First-principles data

According to r²SCAN, tetragonal Pt2AsO6 [#136] has an imaginary part of the dielectric constant due to interband transitions at 3 eV of 4.1 and an imaginary part of the dielectric constant due to interband transitions at 5 eV of 5.9.
According to r²SCAN, tetragonal MgAg6Au [#123] has an electric field gradient Vzz at Mg of -0.28 ×10²¹ V/m², an asymmetry parameter of the electric field gradient at Mg of 0.00, an absolute value of eQV_zz/h at the magnesium nucleus of 1.36 MHz and a highest nuclear quadrupole resonance frequency of magnesium of 0.408 MHz.
According to r²SCAN+rVV10 shifted to the HSE06 gap, tetragonal CsPbI2Br [#140] has a calculated absorption onset relative to the band gap of 0.04 eV, a photon energy at which the direct absorption coefficient reaches 10 μm⁻¹ of 2.84 eV, a 589 nm absorption coefficient due to k-conserving transitions of 0.00 per μm and an ideal PCE at 0.5 μm absorber thickness (direct transitions only) of 18.1 %.
At the r²SCAN+rVV10 level, monoclinic KCuMnTe3 [#11] shows an electric field gradient Vzz at K of -0.72 ×10²¹ V/m², an asymmetry parameter of the electric field gradient at K of 0.30, an absolute value of eQV_zz/h at the potassium nucleus of 1.05 MHz, a highest nuclear quadrupole resonance frequency of potassium of 0.534 MHz, an electric field gradient Vzz at Cu of 1.46 ×10²¹ V/m² and an asymmetry parameter of the electric field gradient at Cu of 0.64.